Pt$_{4}$S$_{3}$Se$_{3}$Te$_{2}$ [P3m1]
functional: r2SCAN+rVV10
lowest ω$_{opt}$(Γ) (< 0 if imaginary): 15.78 cm^-1